3C-silicon carbide, lithium incorporated on the carbon sublattice, q = +3, Li relaxed into a vacancy–Li_i-like complex, phonon–electron scattering omitted, n_def = 1 × 10^20 cm^-3; r²SCAN + T-matrix and Boltzmann transport (remark: this method missed its lab check on dopants that give free carriers; may not be converged in the phonon mesh); lattice thermal conductivity at 300 K with defect scattering from the mass difference only 498 W/m·K